Calculated properties

Q: What does r2SCAN on r2SCAN+rVV10 geometries give for a C atom (bonded to 2 H and 2 C; one of 4 alike) of intact adsorbed HexSH on Ru(0001)-(2×2) with 0.25 ML of O in hcp sites (adsorbed at an areal density of 0.99/nm²) (remark: the hole is probably overscreened in this small cell)?
A: The Bader charge of C with the core hole (hole charge included) is -1.07 e and the Bader electrons gained by the adsorbate upon core-hole creation (overestimates the charge transfer) is 0.34.

Q: What does r2SCAN on r2SCAN+rVV10 geometries give for a C atom (in C13H17HfO; bonded to 3 C and Hf; one of 2 alike) of the adsorbed product of the step O-H* + Hf(MeCp)2Me(OMe) → O-Hf(MeCp)2(OMe)* + CH4 on hydroxylated monoclinic HfO2(-111), with 2.3 terminal OH and 2.3 bridging OH per nm² (coverage 0.76 per nm²) (remark: the product may have lower forms)?
A: The Q_Bader of C (ground state) is -0.13 e, the Bader charge of C with the core hole (hole charge included) is -1.27 e, the Bader electrons gained by the adsorbate upon core-hole creation (overestimates the charge transfer) is 0.15 and the difference between the highest and lowest initial-state C 1s shifts of like atoms is 0.07 eV.

Task: estimate the r2SCAN on r2SCAN+rVV10 geometries result for a C atom (bonded to H, 2 C and Co; one of 5 alike) of intact adsorbed CoCp2 on bare Mo(110) (coverage 0.89 per nm²) (remark: partly dissociated, with a bond stretched by over 18%).
Answer: Q_Bader of C (ground state) -0.19 e, Bader charge of C with the core hole (hole charge included) -1.23 e, Bader electrons gained by the adsorbate upon core-hole creation (overestimates the charge transfer) 0.82 and difference between the highest and lowest initial-state C 1s shifts of like atoms 0.43 eV

Task: estimate the r2SCAN on r2SCAN+rVV10 geometries result for a C atom (in C3H9Si; bonded to 3 H and Si; C-Si 1.85 Å; one of 2 alike) of the adsorbed product of the step SiMe3Cl → SiMe3* + Cl* on pristine α-Al2O3(0001) (adsorbed at an areal density of 0.73/nm²) (remark: the product may have lower forms).
Answer: Q_Bader of C (ground state) -0.81 e, Bader charge of C with the core hole (hole charge included) -1.45 e, Bader electrons gained by the adsorbate upon core-hole creation (overestimates the charge transfer) 0.10 and difference between the highest and lowest initial-state C 1s shifts of like atoms 0.37 eV

Task: estimate the r2SCAN on r2SCAN+rVV10 geometries result for a C atom (bonded to 3 H and Al; one of 2 alike) of intact adsorbed AlHMe2 on SiO2(101) (α-cristobalite, single SiOH: 4.9 nm⁻²) (adsorbed at an areal density of 0.61/nm²).
Answer: Q_Bader of C (ground state) -0.71 e, Bader charge of C with the core hole (hole charge included) -1.36 e and Bader electrons gained by the adsorbate upon core-hole creation (overestimates the charge transfer) 0.08

Q: What does r2SCAN on r2SCAN+rVV10 geometries give for a C atom (bonded to H, N and C; one of 2 alike) of intact adsorbed pyridine on uncovered (111) face of aluminum (adsorbed at an areal density of 0.91/nm²)?
A: The Q_Bader of C (ground state) is 0.48 e, the Bader charge of C with the core hole (hole charge included) is -0.78 e and the Bader electrons gained by the adsorbate upon core-hole creation (overestimates the charge transfer) is 1.02.

Task: estimate the r2SCAN result for the F-P pair (F_C–P_C) in 4H-carborundum (4H structure, charge state 0, at the carbon site coordinated by 4 silicon atoms at 1.89 Å).
Answer: Bader charge on a single C atom at 3.9 Å from the defect centre, the lower of 2 distinct values there -2.77 e, net Bader charge of one carbon atom located 3.9 Å from the center of the defect, for the higher-valued of 2 kinds of site there -2.67 e, Bader charge on a single C atom at 4.1 Å from the defect centre -2.75 e, Bader charge on a single C atom at 4.4 Å from the defect centre, the lower of 2 distinct values there -2.74 e, net Bader charge of one carbon atom located 4.4 Å from the center of the defect, for the higher-valued of 2 kinds of site there -2.66 e and Bader charge on a single C atom at 4.9 Å from the defect centre -2.74 e

Q: What does r2SCAN on r2SCAN+rVV10 geometries give for a C atom (bonded to O and W, and to Ti of the surface) of intact adsorbed W(CO)6 on bare, unpassivated (100) TiN (adsorbed at an areal density of 0.86/nm²)?
A: The Q_Bader of C (ground state) is 0.38 e, the Bader charge of C with the core hole (hole charge included) is -0.32 e and the Bader electrons gained by the adsorbate upon core-hole creation (overestimates the charge transfer) is 1.09.

Q: What does r2SCAN on r2SCAN+rVV10 geometries give for a C atom (bonded to H, C and N; one of 2 alike) of intact adsorbed 1,3-dimethylimidazol-2-ylidene on 2×1-reconstructed Si(100) slab with both atoms of every dimer singly Cl-terminated (adsorbed at an areal density of 0.85/nm²) (remark: a bond of the surface opens)?
A: The Q_Bader of C (ground state) is 0.29 e.